Within optB88-vdW, tetragonal BaFe2As2 [I4/mmm] (-1.6% uniaxial strain along [001]) is found to have a density of electronic states g(E) within roughly 0.2 eV on either side of the Fermi level of 0.573 states/eV per atom.
ordered Ge₀.₂Si₀.₈ [No. 12] (ε_[010] = +2%, uniaxial) was studied in PBE, where its cell length a equals 12.91 Å, its b-axis length equals 3.986 Å, its unit-cell parameter c equals 9.523 Å, its mass density equals 2.890 g/cc, its average nearest-neighbor distance equals 2.378 Å and its minimum first-shell distance around Si equals 2.367 Å.
ordered Cd₀.₅Hg₀.₅Se [No. 115] was studied in r²SCAN+rVV10 (remark: doubtful: the gap is so narrow that the bands may be crossed or inverted), where its calculated direct gap Eg,dir equals 0.118 eV.
Zr3Si3N8 [P-6] was studied in PBE, where its frequency of the lowest Γ-point optical mode (negative values denote imaginary frequencies) equals -100.6 cm^-1 and its mean clamped-ion dielectric constant equals 5.965.
Within Stillinger-Weber (force field), Cd4SSe2Te [P3m1] (+2% biaxial strain in the (0001) plane) is found to have an E(ε) − E(0) of 7.143 meV atom⁻¹ and an avg. in-plane stress (+ = tension) of 1.971 GPa.
Within r²SCAN+D3(BJ), In2CS [P3m1] (+1% biaxial strain in the (0001) plane) is found to have an E(ε) − E(0) of 2.289 meV atom⁻¹ and an avg. in-plane stress (+ = tension) of 1.775 GPa.
Hf4SSe6Te [P3m1] was studied in PBE+D3(BJ), where its heat of formation equals -1.31 eV/atom.
Pb₄Sn₂Bi₂O₁₃ (lead tin bismuth oxide) [No. 44] was studied in SevenNet-l3i5 (machine-learned potential), where its mean atomic volume equals 15.8 Å^3/atom.
ordered Cu₂Sn₀.₅Si₀.₅O₄ [No. 10] (+3% equibiaxial strain in (001)) was studied in PBE, where its mean atomic volume equals 11.1 Å^3/atom.
HfZr2O6 [P-3m1] (at 2 GPa) was studied in GLLB-SC (remark: doubtful), where its electron effective mass equals 1.18 m_e.
ordered TiSe₀.₅S₀.₅ [No. 44] (-0.75% equibiaxial strain in (100)) was studied in PBE, where its longest Ti–neighbour distance in the first coordination sphere equals 2.553 Å and its relative change in the (100) interplanar spacing equals 0.600 %.
CsSnClI2 [Pmmm] (+0.5% biaxial strain in the (001) plane) was studied in PBE, where its calculated band gap equals 1.59 eV.
Within non-SCC DFTB (tight binding), high quartz (silicon dioxide) (+1.5% shear deformation between [11-20] and [1-100]) is found to have an E(ε) − E(0) of 0.508 meV atom⁻¹ and a shear component of the stress tensor of 0.838 GPa.
Sn₂PtS₅Se [No. 156] (under uniaxial strain of +1% in the [0001] direction, other dimensions fixed) was studied in PBE+D3(BJ), where its average nearest-neighbor distance equals 2.536 Å, its minimum first-shell distance around Sn equals 2.578 Å and its longest Sn–neighbour distance in the first coordination sphere equals 2.676 Å.
Within HSE06, VPtSSe₃ [No. 156] (+3% shear deformation between [1-100] and [0001]) is found to have a calculated band gap of 0.00 eV.
Within PBEsol, Cu₂CdSnO₄ (copper cadmium tin oxide) [No. 164] (+1.5% equibiaxial strain in (0001)) is found to have a DOS spin polarization near EF of -37.14 %, a max. atomic spin moment ms of 0.178 μB, an E(ε) − E(0) of 2.085 meV atom⁻¹ and an avg. in-plane stress (+ = tension) of 1.722 GPa.
A sheet of WMoSe4 was studied in HSE06 (remark: doubtful: the k-points may have missed a band edge, or a crossing of bands), where its valence band maximum below the vacuum level equals 5.40 eV.
InScAl₂O₆ (indium scandium aluminum oxide) [No. 8] was studied in LDA, where its calculated direct gap Eg,dir equals 2.740 eV.
Within PBEsol, RuCoSi₄ (ruthenium cobalt silicide) [No. 166] (under an applied pressure of 4 GPa) is found to have a cell length a of 3.750 Å, a unit-cell parameter c of 39.36 Å, a mass density of 5.659 g/cc, an average nearest-neighbor distance of 2.314 Å, a minimum first-shell distance around Ru of 2.403 Å and a longest Ru–neighbour distance in the first coordination sphere of 2.496 Å.
Hf7NbC4 [R3m] was studied in SevenNet-l3i5 (machine-learned potential) (remark: without LO-TO splitting), where its top zone-centre optical mode equals 638 cm^-1.
Within MACE-MPA-0 (machine-learned potential), the Ag-Co compound Ag₃Co [No. 44] (remark: without LO-TO splitting) is found to have a top zone-centre optical mode of 176 cm^-1.
Within PBEsol, CdCO [I212121] is found to have a mean atomic volume of 17.3 Å^3/atom.
Within LDA, cubic lanthanum aluminum oxide (ε_[111] = +1.5%, uniaxial) is found to have an E(ε) − E(0) of 2.827 meV atom⁻¹ and a uniaxial stress (+ tensile, − compressive) of 5.834 GPa.
IrPtSi₂ (iridium platinum silicide) [No. 11] was studied in PBE, where its density of electronic states g(E) within roughly 0.2 eV on either side of the Fermi level equals 0.136 states/eV per atom.